First-principles data

r²SCAN ΔSCF on r²SCAN+rVV10 geometries run on clean Si(100)-p(2×2) with buckled dimers, surface Si atom (bonded to 3 Si, and to C of the adsorbate; 0.4 Å below the adsorbate-free surface's top heavy atom; one of 4 alike) beside intact adsorbed hexafluorobutadiene, 0.85 nm⁻² coverage (remark: its lab check passed, but had no case like this) finished: EB(Si 2p3/2) (adsorbate-free surface E_vac = 0, calibrated to one experimental line) = 104.26 eV, XPS chemical shift of Si 2p3/2 from the substrate component = 0.01 eV, initial-state contribution to the substrate-referenced silicon 2p3/2 binding-energy shift = -0.07 eV, ΔBE_final(Si 2p3/2) vs. substrate peak = 0.08 eV
r²SCAN ΔSCF on r²SCAN+rVV10 geometries run on amorphous SiO2 surface with OH at an areal density of 4.1 nm⁻², Si atom (in Cl2Si; bonded to 2 Cl, and to O and Si of the surface) of reacted SiCl2 (inserted into a surface Si-O bond), 0.69 nm⁻² coverage (remark: its lab check passed, but had no case like this; one small patch, and a learned potential made the glass; the surface is metastable, as it has a lower form; other products may be lower) finished: EB(Si 2p3/2) (adsorbate-free surface E_vac = 0, calibrated to one experimental line) = 108.46 eV, XPS chemical shift of Si 2p3/2 from the substrate component = -0.40 eV, initial-state contribution to the substrate-referenced silicon 2p3/2 binding-energy shift = 0.27 eV, ΔBE_final(Si 2p3/2) vs. substrate peak = -0.67 eV